First-principles data

Formula  Space group  Functional  Result
Au6MgSc2  C2/m, no. 12  DFT-r2SCAN  Im ε_inter at ħω = 3 eV 12; Im ε_inter at ħω = 5 eV 9.8
CoAlSi  F-43m  DFT-r2SCAN  Im ε_inter at ħω = 3 eV 4.5; Im ε_inter at ħω = 5 eV 6.1
Pt8SrBaB2  P6/mmm, no. 191  DFT-r2SCAN  Im ε_inter at ħω = 0.5 eV 35; Im ε_inter at ħω = 0.75 eV 34; Im ε_inter at ħω = 1 eV 31; Im ε_inter at ħω = 1.25 eV 31; Im ε_inter at ħω = 1.5 eV 33; Im ε_inter at ħω = 2 eV 21
AlZn2Ag4  Cmmm, no. 65  DFT-r2SCAN  Im ε_inter at ħω = 0.5 eV 77; Im ε_inter at ħω = 0.75 eV 54; Im ε_inter at ħω = 1 eV 29; Im ε_inter at ħω = 1.25 eV 24; Im ε_inter at ħω = 1.5 eV 17; Im ε_inter at ħω = 2 eV 16
Zn3Mg2Ba  Cmcm, no. 63  DFT-r2SCAN  Im ε_inter at ħω = 0.5 eV 73; Im ε_inter at ħω = 0.75 eV 50; Im ε_inter at ħω = 1 eV 41; Im ε_inter at ħω = 1.25 eV 37; Im ε_inter at ħω = 1.5 eV 31; Im ε_inter at ħω = 2 eV 23
AlInPd2Ni2Hf2  P-4m2, no. 115  DFT-r2SCAN  Im ε_inter at ħω = 3 eV 11; Im ε_inter at ħω = 5 eV 12
Ag5MgY2  I4/mmm, no. 139  DFT-r2SCAN  Im ε_inter at ħω = 0.5 eV 56; Im ε_inter at ħω = 0.75 eV 56; Im ε_inter at ħω = 1 eV 32; Im ε_inter at ħω = 1.25 eV 19; Im ε_inter at ħω = 1.5 eV 15; Im ε_inter at ħω = 2 eV 11
InZnMgY  F-43m, no. 216  DFT-r2SCAN  Im ε_inter at ħω = 3 eV 17; Im ε_inter at ħω = 5 eV 4.0
WTi2Ge6  C222, no. 21  DFT-r2SCAN  Im ε_inter at ħω = 3 eV 23; Im ε_inter at ħω = 5 eV 18
ZnPd7  I4/mmm, no. 139  DFT-r2SCAN  Im ε_inter at ħω = 3 eV 10; Im ε_inter at ħω = 5 eV 5.1
In2Rh6C  P4/mmm, no. 123  DFT-r2SCAN  Im ε_inter at ħω = 3 eV 13; Im ε_inter at ħω = 5 eV 7.1
RhCaAs2  P4/nmm, no. 129  DFT-r2SCAN  Im ε_inter at ħω = 0.5 eV 63; Im ε_inter at ħω = 0.75 eV 32; Im ε_inter at ħω = 1 eV 21; Im ε_inter at ħω = 1.25 eV 21; Im ε_inter at ħω = 1.5 eV 12; Im ε_inter at ħω = 2 eV 11
Sn4Pd3La2Ge  P-4m2, no. 115  DFT-r2SCAN  Im ε_inter at ħω = 3 eV 13; Im ε_inter at ħω = 5 eV 8.3
Pt4Pd8La  I4/mmm, no. 139  DFT-r2SCAN  Im ε_inter at ħω = 3 eV 13; Im ε_inter at ħω = 5 eV 5.4
SnPt2Hf2  P4/mbm, no. 127  DFT-r2SCAN  Im ε_inter at ħω = 3 eV 17; Im ε_inter at ħω = 5 eV 9.5
BaMg5Si3  Cmcm  DFT-r2SCAN  Im ε_inter at ħω = 0.5 eV 0.95; Im ε_inter at ħω = 0.75 eV 1.9; Im ε_inter at ħω = 1 eV 2.8; Im ε_inter at ħω = 1.25 eV 11; Im ε_inter at ħω = 1.5 eV 19; Im ε_inter at ħω = 2 eV 24